| Formula | Symmetry | Functional | Incompressibility [GPa] |
|---|---|---|---|
| TiRhGa intermetallic | P6₃/mmc | r2SCAN | 177 |
| Ba₂ScVO₆ (barium scandium vanadium oxide) | Fm-3m | r2SCAN | 165 |